Relaxed structures from a DFT study of the step N-H* + MoO2Cl2 → N-MoO2Cl* + HCl on aminated monoclinic HfO2(001), with 3.8 bridging NH2 and 3.8 bridging OH per nm²

They can include metastable forms, forms that only their symmetry keeps from distorting, and reference structures, such as a clean host or a free molecule. Many lattices were held, and may come from another functional. Learned potentials proposed many of the starting structures, and made any amorphous part.

A slab (1 Cl, 23 H, 32 Hf, 1 Mo, 8 N and 66 O atoms), relaxed in r2SCAN+rVV10 with the first 40 atoms held:
131
Lattice="10.179 0 0 0 10.3684 0 0 0 24" pbc="T T F"
H 4.284 1.05 4.751
H 9.374 1.047 4.75
H 4.287 6.232 4.75
H 9.374 6.232 4.751
H 3.098 2.048 5.24
H 8.188 2.046 5.238
H 3.101 7.232 5.236
H 8.187 7.23 5.238
N 3.767 1.36 5.565
N 8.857 1.359 5.564
N 3.769 6.544 5.563
N 8.856 6.543 5.564
O 4.429 3.962 6.008
O 9.518 3.962 6.008
O 4.428 9.146 6.008
O 9.518 9.146 6.008
H 0.518 0.019 6.116
H 5.608 0.019 6.116
H 0.519 5.203 6.116
H 5.607 5.203 6.12
O 1.145 0.739 6.389
O 6.234 0.739 6.39
O 1.146 5.924 6.388
O 6.234 5.924 6.392
Hf 2.993 4.974 6.906
Hf 8.082 4.974 6.907
Hf 2.992 10.158 6.907
Hf 8.082 10.158 6.907
Hf 5.071 2.412 7.132
Hf 10.161 2.412 7.132
Hf 5.071 7.597 7.132
Hf 10.16 7.596 7.132
O 1.775 3.385 7.387
O 6.864 3.384 7.387
O 1.775 8.568 7.387
O 6.864 8.569 7.387
O 3.574 1.24 8.221
O 8.664 1.239 8.22
O 3.574 6.424 8.22
O 8.663 6.423 8.221
O 4.036 3.898 8.517
O 9.128 3.895 8.515
O 4.035 9.082 8.522
O 9.135 9.083 8.513
O 0.783 1.691 9.074
O 5.862 1.703 9.077
O 0.779 6.876 9.071
O 5.867 6.882 9.077
Hf 2.467 2.777 9.401
Hf 7.555 2.774 9.396
Hf 2.46 7.965 9.405
Hf 7.558 7.96 9.392
Hf 4.691 0.224 9.855
Hf 9.799 0.218 9.86
Hf 4.688 5.41 9.855
Hf 9.787 5.401 9.85
O 1.319 4.296 10.11
O 6.407 4.305 10.099
O 1.329 9.492 10.125
O 6.425 9.513 10.068
O 3.121 1.335 10.81
O 8.217 1.329 10.802
O 3.119 6.524 10.794
O 8.216 6.511 10.787
O 8.723 9.014 11.046
O 3.617 3.836 11.065
O 8.703 3.83 11.062
O 3.627 9.035 11.081
O 0.344 6.047 11.74
O 0.332 0.863 11.777
O 5.427 0.855 11.756
O 5.405 6.034 11.754
Hf 2.06 4.948 12.008
Hf 7.137 4.959 11.983
Hf 2.074 10.143 12.047
Hf 7.151 10.119 11.966
Hf 9.394 7.577 12.444
Hf 4.263 2.384 12.467
Hf 9.35 2.389 12.469
Hf 4.283 7.601 12.468
O 6.05 8.563 12.66
O 0.852 3.48 12.78
O 5.961 3.481 12.772
O 0.899 8.65 12.763
O 7.811 6.451 13.341
O 2.684 1.306 13.398
O 7.741 1.251 13.387
O 2.707 6.465 13.35
O 3.166 3.944 13.626
O 8.252 3.943 13.618
O 8.296 9.116 13.604
O 3.184 9.156 13.677
O 4.965 1.82 14.44
O 10.063 6.986 14.446
O 9.968 1.831 14.496
O 4.982 6.979 14.464
H 6.001 0.038 14.58
Hf 1.621 2.779 14.721
Hf 6.731 2.821 14.676
Hf 1.685 7.945 14.713
Hf 6.802 7.874 14.665
Hf 8.836 0.156 14.948
Hf 3.741 5.394 14.96
Hf 8.865 5.39 14.955
O 5.62 9.634 15.028
Hf 3.67 0.297 15.138
O 5.628 4.473 15.424
O 0.461 9.619 15.414
O 0.524 4.467 15.462
H 1.161 5.189 15.744
H 1.072 10.361 15.725
H 6.241 5.179 15.762
O 2.099 1.224 15.897
O 7.325 1.221 15.918
O 2.303 6.39 15.863
O 7.475 6.425 15.885
N 2.998 3.785 16.262
N 8.068 3.784 16.253
N 2.899 8.982 16.298
N 7.84 9.15 16.281
H 3.672 3.091 16.576
H 8.763 3.107 16.55
H 3.594 8.316 16.625
H 8.306 8.513 16.924
O 4.839 0.736 16.954
H 2.493 4.069 17.096
H 7.579 4.073 17.095
H 2.412 9.282 17.139
Mo 6.439 10.342 17.216
Cl 5.598 8.287 18.016
O 7.098 0.568 18.64

A slab (1 Cl, 23 H, 32 Hf, 1 Mo, 8 N and 66 O atoms), relaxed in rev-vdW-DF2 with the first 40 atoms held:
131
Lattice="10.179 0 0 0 10.3684 0 0 0 24" pbc="T T F"
H 4.284 1.05 4.751
H 9.374 1.047 4.75
H 4.287 6.232 4.75
H 9.374 6.232 4.751
H 3.098 2.048 5.24
H 8.188 2.046 5.238
H 3.101 7.232 5.236
H 8.187 7.23 5.238
N 3.767 1.36 5.565
N 8.857 1.359 5.564
N 3.769 6.544 5.563
N 8.856 6.543 5.564
O 4.429 3.962 6.008
O 9.518 3.962 6.008
O 4.428 9.146 6.008
O 9.518 9.146 6.008
H 0.518 0.019 6.116
H 5.608 0.019 6.116
H 0.519 5.203 6.116
H 5.607 5.203 6.12
O 1.145 0.739 6.389
O 6.234 0.739 6.39
O 1.146 5.924 6.388
O 6.234 5.924 6.392
Hf 2.993 4.974 6.906
Hf 8.082 4.974 6.907
Hf 2.992 10.158 6.907
Hf 8.082 10.158 6.907
Hf 5.071 2.412 7.132
Hf 10.161 2.412 7.132
Hf 5.071 7.597 7.132
Hf 10.16 7.596 7.132
O 1.775 3.385 7.387
O 6.864 3.384 7.387
O 1.775 8.568 7.387
O 6.864 8.569 7.387
O 3.574 1.24 8.221
O 8.664 1.239 8.22
O 3.574 6.424 8.22
O 8.663 6.423 8.221
O 4.043 3.897 8.533
O 9.135 3.894 8.531
O 4.042 9.081 8.538
O 9.143 9.082 8.529
O 0.788 1.684 9.086
O 5.867 1.696 9.089
O 0.784 6.869 9.082
O 5.872 6.876 9.089
Hf 2.471 2.778 9.422
Hf 7.559 2.774 9.417
Hf 2.463 7.966 9.426
Hf 7.562 7.96 9.412
Hf 4.692 0.226 9.877
Hf 9.801 0.22 9.883
Hf 4.689 5.412 9.878
Hf 9.788 5.403 9.873
O 1.318 4.288 10.147
O 6.407 4.297 10.135
O 6.424 9.504 10.104
O 1.329 9.482 10.162
O 3.118 1.335 10.84
O 8.215 1.329 10.831
O 3.116 6.524 10.825
O 8.213 6.51 10.816
O 3.626 3.834 11.105
O 8.712 3.829 11.101
O 3.636 9.034 11.121
O 8.732 9.013 11.084
O 0.339 0.871 11.81
O 5.432 0.862 11.789
O 5.411 6.041 11.788
O 0.351 6.055 11.772
Hf 7.141 4.956 12.029
Hf 7.156 10.117 12.013
Hf 2.066 4.945 12.054
Hf 2.08 10.142 12.094
Hf 4.267 2.381 12.516
Hf 9.353 2.386 12.517
Hf 4.283 7.599 12.518
Hf 9.398 7.575 12.492
O 6.05 8.57 12.722
O 0.851 3.491 12.844
O 5.961 3.49 12.835
O 0.9 8.66 12.827
O 7.739 1.251 13.442
O 7.811 6.449 13.397
O 2.704 6.463 13.409
O 2.682 1.307 13.456
O 3.176 3.942 13.688
O 8.261 3.943 13.68
O 8.306 9.116 13.664
O 3.195 9.157 13.741
O 4.971 1.815 14.505
O 4.986 6.978 14.529
O 10.069 6.984 14.509
O 9.973 1.829 14.558
H 6.021 0.052 14.666
Hf 6.739 2.822 14.75
Hf 6.81 7.873 14.732
Hf 1.625 2.781 14.793
Hf 1.692 7.948 14.785
Hf 8.842 0.15 15.021
Hf 3.751 5.387 15.032
Hf 8.876 5.383 15.028
O 5.632 9.634 15.11
Hf 3.678 0.295 15.213
O 5.642 4.475 15.511
O 0.468 9.614 15.507
O 0.537 4.469 15.553
H 1.087 0.003 15.814
H 1.183 5.204 15.834
H 6.265 5.194 15.845
O 2.304 6.384 15.944
O 2.095 1.218 15.977
O 7.332 1.218 15.994
O 7.473 6.416 15.964
N 3.016 3.776 16.345
N 8.086 3.777 16.339
N 2.917 8.975 16.384
N 7.851 9.138 16.365
H 8.786 3.093 16.643
H 3.698 3.079 16.666
H 3.618 8.302 16.717
O 4.845 0.745 17.04
H 8.337 8.502 17.009
H 2.502 4.062 17.185
H 7.588 4.067 17.186
H 2.418 9.273 17.229
Mo 6.45 10.332 17.309
Cl 5.609 8.289 18.135
O 7.125 0.577 18.733

A slab (1 Cl, 23 H, 32 Hf, 1 Mo, 8 N and 66 O atoms), relaxed in PBEsol with the first 40 atoms held:
131
Lattice="10.179 0 0 0 10.3684 0 0 0 24" pbc="T T F"
H 4.284 1.05 4.751
H 9.374 1.047 4.75
H 4.287 6.232 4.75
H 9.374 6.232 4.751
H 3.098 2.048 5.24
H 8.188 2.046 5.238
H 3.101 7.232 5.236
H 8.187 7.23 5.238
N 3.767 1.36 5.565
N 8.857 1.359 5.564
N 3.769 6.544 5.563
N 8.856 6.543 5.564
O 4.429 3.962 6.008
O 9.518 3.962 6.008
O 4.428 9.146 6.008
O 9.518 9.146 6.008
H 0.518 0.019 6.116
H 5.608 0.019 6.116
H 0.519 5.203 6.116
H 5.607 5.203 6.12
O 1.145 0.739 6.389
O 6.234 0.739 6.39
O 1.146 5.924 6.388
O 6.234 5.924 6.392
Hf 2.993 4.974 6.906
Hf 8.082 4.974 6.907
Hf 2.992 10.158 6.907
Hf 8.082 10.158 6.907
Hf 5.071 2.412 7.132
Hf 10.161 2.412 7.132
Hf 5.071 7.597 7.132
Hf 10.16 7.596 7.132
O 1.775 3.385 7.387
O 6.864 3.384 7.387
O 1.775 8.568 7.387
O 6.864 8.569 7.387
O 3.574 1.24 8.221
O 8.664 1.239 8.22
O 3.574 6.424 8.22
O 8.663 6.423 8.221
O 4.033 3.9 8.515
O 9.125 3.898 8.514
O 4.032 9.084 8.521
O 9.132 9.086 8.512
O 0.779 1.696 9.073
O 5.859 1.706 9.075
O 0.775 6.882 9.07
O 5.863 6.887 9.074
Hf 2.462 2.787 9.4
Hf 7.55 2.783 9.396
Hf 2.454 7.976 9.405
Hf 7.553 7.969 9.391
Hf 9.777 5.41 9.848
Hf 4.681 0.233 9.852
Hf 9.788 0.227 9.859
Hf 4.678 5.42 9.852
O 1.306 4.3 10.109
O 6.393 4.307 10.098
O 1.315 9.494 10.126
O 6.409 9.513 10.07
O 3.109 1.338 10.809
O 8.205 1.332 10.803
O 3.108 6.528 10.794
O 8.205 6.514 10.785
O 8.707 9.015 11.042
O 3.601 3.836 11.061
O 8.688 3.83 11.058
O 3.61 9.037 11.078
O 0.329 6.048 11.738
O 5.392 6.037 11.749
O 0.318 0.865 11.774
O 5.413 0.858 11.752
Hf 2.044 4.943 12.004
Hf 7.121 4.955 11.98
Hf 2.058 10.14 12.045
Hf 7.133 10.115 11.967
Hf 9.372 7.574 12.441
Hf 4.242 2.379 12.464
Hf 9.326 2.382 12.468
Hf 4.258 7.595 12.464
O 6.025 8.564 12.661
O 0.829 3.479 12.777
O 5.938 3.484 12.771
O 0.878 8.65 12.761
O 2.681 6.465 13.347
O 7.787 6.455 13.336
O 2.663 1.309 13.396
O 7.715 1.252 13.387
O 3.143 3.945 13.621
O 8.228 3.948 13.611
O 8.273 9.119 13.598
O 3.158 9.158 13.675
O 4.943 1.819 14.44
O 10.03 6.999 14.448
O 9.935 1.841 14.496
O 4.95 6.987 14.46
H 5.977 0.083 14.602
Hf 1.586 2.793 14.716
Hf 6.703 2.835 14.675
Hf 6.772 7.883 14.656
Hf 1.654 7.956 14.71
Hf 8.805 0.155 14.948
Hf 8.838 5.393 14.947
Hf 3.714 5.396 14.952
O 5.594 9.646 15.023
Hf 3.637 0.3 15.129
O 5.606 4.488 15.42
O 0.436 9.637 15.408
O 0.502 4.485 15.457
H 1.067 0.041 15.697
H 1.161 5.23 15.719
H 6.243 5.218 15.73
O 2.051 1.219 15.885
O 7.292 1.227 15.921
O 2.258 6.382 15.856
O 7.423 6.412 15.874
N 2.965 3.786 16.248
N 8.043 3.792 16.241
N 2.86 8.987 16.295
N 7.804 9.146 16.271
H 8.745 3.106 16.535
H 3.645 3.085 16.567
H 3.572 8.333 16.648
O 4.795 0.734 16.943
H 8.274 8.501 16.919
H 2.456 4.081 17.088
H 7.551 4.085 17.091
H 2.353 9.302 17.128
Mo 6.4 10.337 17.198
Cl 5.557 8.295 17.994
O 7.052 0.549 18.637
